Calculated properties

When wurtzite silicon carbide (+1.6% (11-20) biaxial strain) is calculated with DFT-PBEsol, the static ε_r is 10.8. As measured, unstrained SiC (3C and 6H) has a static permittivity of 9.7.
When zinc aluminum selenide (space group No. 111) (uniaxial strain ε = +0.75% along [110]) is calculated with DFT-r2SCAN, the static ε_r is 8.6.
When SrMgSe2 (space group R3m) is calculated with DFT-PBEsol, the static ε_r is 13.9.
We ran DFT-r2SCAN on yttrium sulfide fluoride (space group No. 187) and found that its static ε_r is 17.1.
When Br3 Cs1 K2 (space group No. 139) is calculated with DFT-PBEsol, the static ε_r is 6.7.
We ran DFT-PBEsol on Ca1 O8 Ti1 V2 (space group No. 119) and found that its static ε_r is 38.2.
We ran DFT-PBEsol on O8 Pb2 Ti3 (space group No. 12) (+0.5% (010) biaxial strain) and found that its static ε_r is 66.1.
When Ca2 S1 Se1 (space group No. 123) is calculated with DFT-r2SCAN, the static ε_r is 11.4.
We ran DFT-PBEsol on Cs2 In1 O4 Tl1 (space group No. 10) and found that its static ε_r is 16.1.
When lithium hydride (space group No. 160) is calculated with DFT-r2SCAN, the static ε_r is 12.9. Experimentally, LiH (Fm-3m) has a static permittivity of 12.9 (298 K, lithium-7 isotope).
When cadmium orthosilicate (space group No. 139) is calculated with DFT-PBEsol, the static ε_r is 27.2.
When CuInSnS4 (space group I-4) is calculated with DFT-r2SCAN (remark: doubtful), the static ε_r is 10.0.